We ran rSCAN on MgLaSn in P4/nmm (remark: doubtful: it includes the strain energy of another functional's geometry) and found that its energy of formation is -0.7 eV per atom.
We ran MACE-MPA-0+D3(BJ) (machine-learned potential) on NaCd2GaSe4 in Pmn2_1 and found that its volume is 28 Å³ per atom.
When MoRuAu in I4mm is calculated with LDA, the volume is 15 Å³ per atom.
We ran r2SCAN on ZnSbP in P1 and found that its lattice constant a is 4.464 Å, its lattice constant b is 5.984 Å, its lattice constant c is 5.962 Å, its density is 5.258 g/cm³, its mean distance to the nearest neighbour is 2.413 Å and its mean distance from Zn to its 4 nearest neighbours is 2.627 Å.
We ran r2SCAN on VNbGe4 in C2/m and found that its energy of formation is -0.2 eV per atom.
When Ag2GeMoN4 in I-4 (lattice parameters set to Na2GeMoN4 values) is calculated with r2SCAN (remark: without LO-TO splitting), the top optical phonon is 927 cm⁻¹.
When PbHg2ZnTe4 in Pmm2 is calculated with PBEsol, the energy of formation is -0.2 eV per atom.
When BF2 in P2_1/c (at 1 GPa) is calculated with rVV10, the theoretical smallest direct gap is 4.848 eV.
When CaCu2SeS in C2/m is calculated with PBEsol, the longitudinal speed of sound in a polycrystal is 4.936 km/s, the transverse speed of sound in a polycrystal is 2.615 km/s and the elastic Debye temperature is 334.0 K.
We ran r²SCAN+D3(BJ)-ATM on ZnCd2S3 in P-3m1 and found that its lowest optical phonon at the zone centre (negative if imaginary) is 57.88 cm⁻¹.
We ran PET-OMAD-S (machine-learned potential) on InY4Zn2Al in R-3m and found that its shear modulus (Hill average) is 28.94 GPa, its Young's modulus (Hill average) is 74.86 GPa, its elastic constant C11 is 113.2 GPa, its elastic constant C12 is 40.02 GPa, its elastic constant C13 is 27.83 GPa and its elastic constant C33 is 125.2 GPa.
We ran r²SCAN+D3(BJ) on K2SrOsO6 in Fm-3m and found that its lowest optical phonon at the zone centre (negative if imaginary) is -65.01 cm⁻¹ and its birefringence (extraordinary less ordinary index) is 0.000.